DFT results

formula & space group & theory & average interband ε₂ between 800 and 2500 nm \\
\hline
Zr2InAl2 & P4/mbm & r2SCAN meta-GGA & 30 \\